Computed values

monoclinic hafnium oxide, Mn_Hf, charge +1, spin 2, about C1 symmetry, nucleus: O with 1 Mn at 2.07 Å and 3 Hf at 2.20 to 2.54 Å, 2.07 Å from the atom with the most spin
functional: hybrid DFT (HSE06)
remark: the ground state is unsure
¹⁷O A_iso: -3.77 MHz
anisotropic ¹⁷O hyperfine coupling constant b (A∥ = a + 2b): -3.98 MHz
¹⁷O quadrupolar coupling constant CQ: -2.95 MHz
EFG asymmetry (Vxx − Vyy)/Vzz: 0.72
spin-up minus spin-down electron count in the atom's Voronoi cell: 0.076 electrons
site-projected net spin of s character (PAW sphere): 0.002 electrons

α-quartz SiO2 [P3221], F on O's site next to interstitial F, charge -1, spin 1/2, about C1 symmetry, nucleus: O with 2 Si at 1.60 to 1.69 Å, 3.41 Å from the atom with the most spin
functional: hybrid DFT (HSE06)
remark: this charge is never the stable one
¹⁷O A_iso: -14.8 MHz
anisotropic ¹⁷O hyperfine coupling constant b (A∥ = a + 2b): -2.36 MHz
¹⁷O quadrupolar coupling constant CQ: -5.69 MHz
EFG asymmetry (Vxx − Vyy)/Vzz: 0.30
spin-up minus spin-down electron count in the atom's Voronoi cell: 0.022 electrons
site-projected net spin of s character (PAW sphere): 0.002 electrons